| formula | space group | functional | bulk modulus [GPa] |
|---|---|---|---|
| Zr2NbCN2 | No. 107 | DFT-PBEsol | 274 |